Computed values

- BaSrSn (F-43m, No. 216): HSE06 calculated smallest direct gap 0.723 eV